orthorhombic Y3Ge5 by r²SCAN → E_form -0.77 eV/atom
Nb3SBr6Cl (P3m1) by HSE → theoretical band gap 1.61 eV
Ca2Ta2O7 (C2/m), (110) surface by r²SCAN → surface energy per unit area 0.84 J/m2
AgBiO3 (R-3) by r²SCAN (remark: only rough, in a semimetal) → ω_p,mid/ω_p,max (principal values) 1
BeP2 (C2/c) by HSE → largest principal value of the lattice thermal conductivity tensor at 300 K (HSE06, phonon BTE) 100.28 W/(m K)
RaIn2P2 (P63/mmc) by r²SCAN+rVV10 → lightest principal electron mass 0.04 m0, electron effective mass in the heaviest direction 0.12 m0, energy separation to the next conduction band at the CBM 0.94 eV, closest approach in energy of the next band to the lowest conduction band in the vicinity of the CBM 0.83 eV, magnitude of the exchange splitting of the conduction band edge 0.00 eV, effective hole mass m_h* along the direction of smallest mass 0.05 m0
Ba4Hf3TiO12 (Amm2) by r²SCAN with the gap of HSE06, with independent particles → imaginary part of the film's refractive index at 532 nm 0.00, n (film, λ = 532 nm) 2.08
Nd5GeSe4 (I4/m) by r²SCAN (remark: 4f levels left out) → theoretical band gap 0.00 eV
α′-Ag3In by isotropic Eliashberg theory in r²SCAN → T_c (isotropic Migdal–Eliashberg) 0.0 K
SrMg2Sb2(10-11) surface (P-3m1) by r²SCAN+rVV10 → ionization potential (IP) 4.02 eV
Nb3Ga2 (P4/mbm) by r²SCAN → electrical resistivity due to phonon scattering at 300 K in the direction of highest conductivity, calculated with r²SCAN 12.10 micro-ohm cm, resistivity ratio of the least conductive to the most conductive direction at the r2SCAN level 2.15, Ziman resistivity ρ_e-ph at T = 77 K (r²SCAN) 2.55 micro-ohm cm, r2SCAN relative temperature coefficient of the electron-phonon resistivity, d(ln ρ)/dT, at 300 K 0.371 % per K, Drude scattering time τ at 300 K 18.8 fs, intraband plasma energy at the r2SCAN level 3.72 eV
HAsO2 (Pna21) by at 0 K, r²SCAN+rVV10 → maximum r_ij^S 2.70 pm/V, maximum clamped electro-optic figure of merit n³r 19.3 pm/V, maximum clamped electro-optic figure of merit n³r/ε (ε along the field) 2.70 pm/V
Sn2Te3 (C2/m) by r²SCAN+rVV10 → magnetization M 0.00 μB per atom
Heusler Fe2MnSi by r²SCAN+DMFT at 600 K with a fixed double counting → relative resistivity variation (assumed scattering rate 1/τ → 0.1/τ) 10 %, S²σ (paramagnetic, DMFT, T = 600 K) 4.5 μW/(cm K²), paramagnetic DMFT electronic thermal conductivity at 600 K 5.1 W/(m K)
BaLa4Ti4O15 (P3c1) by HSE → mean atomic volume 12.6 Å³ per atom
Y2MgNi2 (P4/mbm) by r²SCAN → magnetization M 0.00 μB per atom
Zn2PbSiAs4 (I-4), temperature: 900, bands: hse06, carriers: holes, doping: 19 by strained cells' stresses (r²SCAN) → AMSET input longitudinal modulus 113 GPa
Ca3MoO6 (P21/c) by r²SCAN, Reuss's bound at 300 K → r2SCAN Reuss-averaged bulk modulus at 300 K 123.4 GPa
HfMoTc2(1 1 1) surface (Fm-3m) by r²SCAN → surface energy per unit area 3.13 J/m2
antiperovskite Y3AlC, no spin by r²SCAN → calculated density 4.35 g/cm^3, cohesive energy E_c 5.26 eV/atom, density of states at the Fermi level 0.09 per eV per atom
Ta2Te9 (P-1) by r²SCAN+rVV10 (remark: with spin-orbit coupling) → decomposition energy (negative if stable) 31 meV/atom
Tb2MnC4 (Ibam) by r²SCAN, from the optical spectrum → plasma frequency of the conduction electrons 1.84 eV
MgTa2N3 (P63/mcm) by r²SCAN → incompressibility 295 GPa
Hf6PtC4 (Cmcm) by r²SCAN+rVV10 → mean atomic volume 14.5 Å³ per atom
CaTb2S4 (I-42d) by r²SCAN → lightest principal electron mass 0.54 m0, electron effective mass in the heaviest direction 0.73 m0, energy separation to the next conduction band at the CBM 0.12 eV, closest approach in energy of the next band to the lowest conduction band in the vicinity of the CBM 0.09 eV, magnitude of the exchange splitting of the conduction band edge 0.00 eV, effective hole mass m_h* along the direction of smallest mass 0.68 m0
La3Si2 (P4/mbm) by r²SCAN+rVV10 → E_form -0.71 eV/atom
Sr4PdO6 (R-3c) by r²SCAN → magnetization M 0.00 μB per atom
NaSn3Se4 (Cmmm), (201) surface by r²SCAN+rVV10 → work function 4.43 eV
Rb2TcBr6 (Fm-3m) by HSE → theoretical band gap 2.59 eV
CdGa4As4S (R3m) by HSE → electron complexity factor (HSE06) 0.9, HSE06 conduction-band effective mass in the light-mass direction 0.08 m0, m_e* (HSE06, heaviest direction) 0.09 m0, smallest HSE06 direct gap between the first and second conduction bands near the band edge 0.28 eV, assured electron complexity factor (HSE06) 0.9, assured electron DOS mass m_de calculated with the HSE06 hybrid functional 0.08 m0
Zn2GaO2N (Cmc21) by r²SCAN → E_form -1.30 eV/atom
Cs2Ag2ZrSe4 (C222) by r²SCAN+rVV10 → mean atomic volume 31.3 Å³ per atom